Computed values

| Formula | Case | Theory | Remark | Result |
|---|---|---|---|---|
| gaseous SbO2Br | name: bromodioxoantimony | ωB97M-V//ωB97X-D3(BJ) | - | contribution of oxygen 2p atomic orbitals to the molecular orbital that loses an electron on vertical ionization 90 %; contribution of bromine 4p atomic orbitals to the molecular orbital that loses an electron on vertical ionization 7 %; RMS radius of the orbital vacated by vertical ionization 1.4 Å |
| gaseous CrO2F2 | name: difluorodioxochromium | ωB97M-V//ωB97X-D3(BJ) | spin-contaminated | contribution of oxygen 2p atomic orbitals to the molecular orbital that loses an electron on vertical ionization 97 %; RMS radius of the orbital vacated by vertical ionization 1.5 Å |
| gaseous GaOI | name: iodooxogallium | ωB97M-V//ωB97X-D3(BJ) | - | contribution of oxygen 2p atomic orbitals to the molecular orbital that loses an electron on vertical ionization 86 %; contribution of gallium 4p atomic orbitals to the molecular orbital that loses an electron on vertical ionization 8 %; RMS radius of the orbital vacated by vertical ionization 1.2 Å |
| gaseous SiH2(OMe)2 | name: dimethoxysilane | ωB97M-V//ωB97X-D3(BJ) | - | contribution of oxygen 2p atomic orbitals to the molecular orbital that loses an electron on vertical ionization 71 %; contribution of hydrogen 1s atomic orbitals to the molecular orbital that loses an electron on vertical ionization 20 %; contribution of carbon 2p atomic orbitals to the molecular orbital that loses an electron on vertical ionization 6 %; RMS radius of the orbital vacated by vertical ionization 1.9 Å |
| gaseous MnO | name: manganese monoxide | ωB97M-V//ωB97X-D3(BJ) | spin-contaminated | contribution of oxygen 2p atomic orbitals to the molecular orbital that loses an electron on vertical ionization 84 %; contribution of manganese 3d atomic orbitals to the molecular orbital that loses an electron on vertical ionization 10 %; portion of the vertically ionised orbital falling outside the shells occupied in the free atoms 6 %; RMS radius of the orbital vacated by vertical ionization 1.2 Å |
| gaseous Cu(OH)(dmap) | name: (1-dimethylamino-2-propoxo)(hydroxo)copper | ωB97M-V//ωB97X-D3(BJ) | - | contribution of oxygen 2p atomic orbitals to the molecular orbital that loses an electron on vertical ionization 73 %; contribution of copper 3d atomic orbitals to the molecular orbital that loses an electron on vertical ionization 10 %; contribution of hydrogen 1s atomic orbitals to the molecular orbital that loses an electron on vertical ionization 9 %; contribution of carbon 2p atomic orbitals to the molecular orbital that loses an electron on vertical ionization 5 %; RMS radius of the orbital vacated by vertical ionization 1.4 Å |
| gaseous In(O)Me | name: methyloxoindium | ωB97M-V//ωB97X-D3(BJ) | - | contribution of oxygen 2p atomic orbitals to the molecular orbital that loses an electron on vertical ionization 87 %; contribution of indium 5p atomic orbitals to the molecular orbital that loses an electron on vertical ionization 10 %; RMS radius of the orbital vacated by vertical ionization 1.1 Å |
| gaseous ZnH(OEt) | name: ethoxohydridozinc | ωB97M-V//ωB97X-D3(BJ) | - | contribution of oxygen 2p atomic orbitals to the molecular orbital that loses an electron on vertical ionization 74 %; contribution of hydrogen 1s atomic orbitals to the molecular orbital that loses an electron on vertical ionization 16 %; contribution of carbon 2p atomic orbitals to the molecular orbital that loses an electron on vertical ionization 5 %; RMS radius of the orbital vacated by vertical ionization 1.3 Å |
| gaseous Ta(OEt)5 | name: pentaethoxotantalum | ωB97M-V//ωB97X-D3(BJ) | - | contribution of oxygen 2p atomic orbitals to the molecular orbital that loses an electron on vertical ionization 76 %; contribution of hydrogen 1s atomic orbitals to the molecular orbital that loses an electron on vertical ionization 11 %; contribution of carbon 2p atomic orbitals to the molecular orbital that loses an electron on vertical ionization 10 %; RMS radius of the orbital vacated by vertical ionization 2.0 Å |
| gaseous TaO2Br | name: bromodioxotantalum | ωB97M-V//ωB97X-D3(BJ) | - | contribution of oxygen 2p atomic orbitals to the molecular orbital that loses an electron on vertical ionization 96 %; RMS radius of the orbital vacated by vertical ionization 1.7 Å |
| gaseous GeH3(OtBu) | name: (tert-butoxy)germane | ωB97M-V//ωB97X-D3(BJ) | - | contribution of oxygen 2p atomic orbitals to the molecular orbital that loses an electron on vertical ionization 64 %; contribution of carbon 2p atomic orbitals to the molecular orbital that loses an electron on vertical ionization 19 %; contribution of hydrogen 1s atomic orbitals to the molecular orbital that loses an electron on vertical ionization 13 %; RMS radius of the orbital vacated by vertical ionization 1.7 Å |
| gaseous GaF3(OMe2) | name: (dimethyl ether)trifluorogallium | ωB97M-V//ωB97X-D3(BJ) | - | contribution of oxygen 2p atomic orbitals to the molecular orbital that loses an electron on vertical ionization 59 %; contribution of hydrogen 1s atomic orbitals to the molecular orbital that loses an electron on vertical ionization 20 %; contribution of carbon 2p atomic orbitals to the molecular orbital that loses an electron on vertical ionization 11 %; contribution of fluorine 2p atomic orbitals to the molecular orbital that loses an electron on vertical ionization 7 %; RMS radius of the orbital vacated by vertical ionization 1.6 Å |
| gaseous AsH2(OiPr) | name: isopropoxyarsine | ωB97M-V//ωB97X-D3(BJ) | - | contribution of oxygen 2p atomic orbitals to the molecular orbital that loses an electron on vertical ionization 59 %; contribution of carbon 2p atomic orbitals to the molecular orbital that loses an electron on vertical ionization 16 %; contribution of hydrogen 1s atomic orbitals to the molecular orbital that loses an electron on vertical ionization 15 %; contribution of arsenic 4p atomic orbitals to the molecular orbital that loses an electron on vertical ionization 6 %; RMS radius of the orbital vacated by vertical ionization 1.7 Å |
| gaseous ZrF3(OH) | name: trifluoro(hydroxo)zirconium | ωB97M-V//ωB97X-D3(BJ) | - | contribution of oxygen 2p atomic orbitals to the molecular orbital that loses an electron on vertical ionization 86 %; contribution of fluorine 2p atomic orbitals to the molecular orbital that loses an electron on vertical ionization 9 %; contribution of zirconium 4d atomic orbitals to the molecular orbital that loses an electron on vertical ionization 4 %; RMS radius of the orbital vacated by vertical ionization 1.2 Å |
| gaseous MoO2F2 | name: difluorodioxomolybdenum | ωB97M-V//ωB97X-D3(BJ) | - | contribution of oxygen 2p atomic orbitals to the molecular orbital that loses an electron on vertical ionization 98 %; RMS radius of the orbital vacated by vertical ionization 1.5 Å |
| gaseous EtOH | name: ethanol | ωB97M-V//ωB97X-D3(BJ) | - | contribution of oxygen 2p atomic orbitals to the molecular orbital that loses an electron on vertical ionization 68 %; contribution of hydrogen 1s atomic orbitals to the molecular orbital that loses an electron on vertical ionization 21 %; contribution of carbon 2p atomic orbitals to the molecular orbital that loses an electron on vertical ionization 10 %; RMS radius of the orbital vacated by vertical ionization 1.3 Å |
| gaseous Sn(O)Me2 | name: dimethyloxotin | ωB97M-V//ωB97X-D3(BJ) | - | contribution of oxygen 2p atomic orbitals to the molecular orbital that loses an electron on vertical ionization 88 %; contribution of carbon 2p atomic orbitals to the molecular orbital that loses an electron on vertical ionization 8 %; RMS radius of the orbital vacated by vertical ionization 1.4 Å |
| gaseous PGMEA | name: 1-methoxy-2-propyl acetate | ωB97M-V//ωB97X-D3(BJ) | - | contribution of oxygen 2p atomic orbitals to the molecular orbital that loses an electron on vertical ionization 68 %; contribution of hydrogen 1s atomic orbitals to the molecular orbital that loses an electron on vertical ionization 22 %; contribution of carbon 2p atomic orbitals to the molecular orbital that loses an electron on vertical ionization 8 %; RMS radius of the orbital vacated by vertical ionization 1.5 Å |
| gaseous Ga(OMe)3 | name: trimethoxogallium | ωB97M-V//ωB97X-D3(BJ) | - | contribution of oxygen 2p atomic orbitals to the molecular orbital that loses an electron on vertical ionization 78 %; contribution of hydrogen 1s atomic orbitals to the molecular orbital that loses an electron on vertical ionization 14 %; contribution of carbon 2p atomic orbitals to the molecular orbital that loses an electron on vertical ionization 6 %; RMS radius of the orbital vacated by vertical ionization 2.1 Å |
| gaseous Si(OH)2(OMe)2 | name: dihydroxydimethoxysilane | ωB97M-V//ωB97X-D3(BJ) | - | contribution of oxygen 2p atomic orbitals to the molecular orbital that loses an electron on vertical ionization 76 %; contribution of hydrogen 1s atomic orbitals to the molecular orbital that loses an electron on vertical ionization 14 %; contribution of carbon 2p atomic orbitals to the molecular orbital that loses an electron on vertical ionization 8 %; RMS radius of the orbital vacated by vertical ionization 2.0 Å |
| gaseous WO2H(OiPr) | name: hydrido(isopropoxo)dioxotungsten | ωB97M-V//ωB97X-D3(BJ) | - | contribution of oxygen 2p atomic orbitals to the molecular orbital that loses an electron on vertical ionization 97 %; RMS radius of the orbital vacated by vertical ionization 1.6 Å |
| gaseous SnOCl | name: chlorooxotin | ωB97M-V//ωB97X-D3(BJ) | - | contribution of oxygen 2p atomic orbitals to the molecular orbital that loses an electron on vertical ionization 33 %; contribution of tin 5s atomic orbitals to the molecular orbital that loses an electron on vertical ionization 27 %; contribution of tin 5p atomic orbitals to the molecular orbital that loses an electron on vertical ionization 20 %; contribution of chlorine 3p atomic orbitals to the molecular orbital that loses an electron on vertical ionization 18 %; RMS radius of the orbital vacated by vertical ionization 1.9 Å |
| gaseous OiPr | name: isopropoxyl radical | ωB97M-V//ωB97X-D3(BJ) | - | contribution of oxygen 2p atomic orbitals to the molecular orbital that loses an electron on vertical ionization 76 %; contribution of carbon 2p atomic orbitals to the molecular orbital that loses an electron on vertical ionization 12 %; contribution of hydrogen 1s atomic orbitals to the molecular orbital that loses an electron on vertical ionization 10 %; RMS radius of the orbital vacated by vertical ionization 1.3 Å |
| gaseous SbO2 | name: antimony dioxide | ωB97M-V//ωB97X-D3(BJ) | - | contribution of oxygen 2p atomic orbitals to the molecular orbital that loses an electron on vertical ionization 90 %; contribution of antimony 5s atomic orbitals to the molecular orbital that loses an electron on vertical ionization 4 %; RMS radius of the orbital vacated by vertical ionization 1.4 Å |